| crystal | system | functional | remark | result |
|---|---|---|---|---|
| clean Si(001)-2×1, strained by −1.5% in its plane | reaction P (second layer) + Si (top layer) → P (top layer) + Si (second layer) (direct exchange between the top two layers; the two bonded atoms swap places directly, with no adatom or vacancy to help), 2.29 nm² cell | RPBE//r²SCAN+rVV10 | not checked against measurements; a higher saddle may lie on the way; its electronic state is in doubt | energy barrier 1.19 eV; backward reaction barrier 1.81 eV; overall barrier height, largest energy difference between any state and a later, higher one 1.23 eV |
| Mo(110)/m-HfO2(010)/Mo(110) stack with 5.6 extra O atoms per nm² | O atom (bonded to 4 Hf at 2.12 to 2.40 Å; 2.2 Å from the defect's centre; 4.0 Å into the monoclinic HfO2(010) from the electrode's outer plane) at an O vacancy (1.9 Å into the monoclinic HfO2(010) from the electrode's outer plane) in a stack | PBEsol ΔSCF on r²SCAN geometries | atoms' shifts narrowly missed their lab check; one small model of the interface | O 1s core-level shift relative to the same atom in the defect-free structure 0.14 eV; O 1s chemical shift due to initial-state effects, relative to the same atom in the defect-free system 0.33 eV; O 1s chemical shift due to final-state effects, relative to the same atom in the defect-free system -0.19 eV |